DFT results

- free-standing (101)-cut membrane of rutile-structured TiO₂ (P42/mnm) comprising 6 cationic layers, 2×1 cell, with 2 × (O replaced by NH) on each face per 50 Å² cell: r2SCAN+rVV10 (remark: not checked against measurements) diagonal component of the surface stress tensor along the 9.17 Å cell edge (tension positive) -3.38 N/m, surface stress τ transverse to the 9.17 Å unit-cell edge (τ > 0 tensile) 0.42 N/m, magnitude of the surface shear stress along the 9.17 Å cell edge 0.19 N/m